When Fe$_{5}$Pd (space group #65) is calculated with r2SCAN+DMFT at 600 K with a fixed double counting, paramagnetic, with an assumed rate for phonons, the DMFT resistivity at 600 K is 82 micro-ohm cm and the S (DMFT, 600 K) is -2 μV/K.

We ran r2SCAN+DMFT at 600 K with a fixed double counting, paramagnetic, with an assumed rate for phonons on Fe$_{4}$CoGe (space group #123) and found that its DMFT resistivity at 600 K is 125 micro-ohm cm and its paramagnetic-state thermoelectric power at 600 K from dynamical mean-field theory is 7 μV/K.

We ran r2SCAN+DMFT at 600 K with a fixed double counting, paramagnetic, with an assumed rate for phonons on Mn$_{3}$Ru (space group #63) and found that its DMFT resistivity at 600 K is 102 micro-ohm cm and its S (DMFT, 600 K) is -1.5 μV/K.

When Mn$_{2}$Co$_{3}$Si (space group #65) is calculated with r2SCAN+DMFT at 600 K with a fixed double counting, paramagnetic, with an assumed rate for phonons, the DMFT resistivity at 600 K is 189 micro-ohm cm and the paramagnetic-state thermoelectric power at 600 K from dynamical mean-field theory is -3 μV/K.